First-principles data

HSE06 hybrid DFT run on Cu2B2STe2Se (C2) (remark: doubtful: it includes the strain energy of another functional's geometry) finished: mixing enthalpy with respect to C2 Cu2B2SSe3 and C2 Cu2B2STe3 = 16.73 meV atom⁻¹